Computed values

When Ga$_{4}$BAs$_{5}$ [I-4m2] (+2% uniaxial strain along [100], other dimensions held) is calculated with r2SCAN meta-GGA (remark: without LO-TO splitting), the highest Γ-point phonon frequency is 566 cm^-1.
We ran PET-OMAD-S (machine-learned potential) on V$_{4}$CrFe [P4/mmm] (+1% biaxial strain in the (001) plane) (remark: without LO-TO splitting) and found that its highest Γ-point phonon frequency is 318 cm^-1.
When InCu$_{2}$Bi [Pm] (at 8 GPa) is calculated with PET-OMat-S (machine-learned potential) (remark: without LO-TO splitting), the highest Γ-point phonon frequency is 217 cm^-1.
When InGeTe [R-3m] is calculated with DFT-LDA (remark: without LO-TO splitting), the highest Γ-point phonon frequency is 254 cm^-1.
When Zr$_{3}$RhIn$_{3}$Ge$_{2}$ [P-62m] is calculated with PET-MAD-S 1.6 (machine-learned potential) (remark: without LO-TO splitting), the highest Γ-point phonon frequency is 236 cm^-1.
We ran EAM (force field) on Co2PtNi [I4/mmm] (-2% biaxial strain in the (100) plane) (remark: without LO-TO splitting) and found that its highest Γ-point phonon frequency is 290 cm^-1.
We ran r2SCAN meta-GGA on KRbMg$_{3}$GeP$_{4}$ [P2] (+2.4% uniaxial strain along [001]) (remark: without LO-TO splitting) and found that its highest Γ-point phonon frequency is 381 cm^-1.
When ZrTaRu2 [P4/mmm] is calculated with DFT (PBEsol) (remark: without LO-TO splitting), the highest Γ-point phonon frequency is 207 cm^-1.
When YBS3 [C2/m] (+0.75% biaxial strain in the (001) plane) is calculated with r2SCAN meta-GGA (remark: without LO-TO splitting), the highest Γ-point phonon frequency is 673 cm^-1.
We ran N12 on Hf2MoN [Immm] (remark: without LO-TO splitting) and found that its highest Γ-point phonon frequency is 739 cm^-1.
When L21 ScNi$_{2}$In is calculated with r2SCAN meta-GGA (remark: without LO-TO splitting), the highest Γ-point phonon frequency is 248 cm^-1.
We ran PET-OMat-S (machine-learned potential) on In4Ga2As3Sb3 [P3m1] (-1% uniaxial strain along [1-100]) (remark: without LO-TO splitting) and found that its highest Γ-point phonon frequency is 227 cm^-1.
When Rb$_{2}$Ca$_{2}$AsSb [P4mm] is calculated with PET-MAD-S 1.6 (machine-learned potential) (remark: without LO-TO splitting), the highest Γ-point phonon frequency is 212 cm^-1.
We ran r2SCAN meta-GGA on In$_{3}$GaAsSb$_{3}$ [R3m] (remark: without LO-TO splitting) and found that its highest Γ-point phonon frequency is 211 cm^-1.
When ZrAuGa [F-43m] is calculated with DFT-LDA (remark: without LO-TO splitting), the highest Γ-point phonon frequency is 204 cm^-1.
We ran BEEF-vdW on AcSCl [F-43m] (+1% biaxial strain in the (111) plane, other dimensions held) (remark: without LO-TO splitting) and found that its highest Γ-point phonon frequency is 208 cm^-1.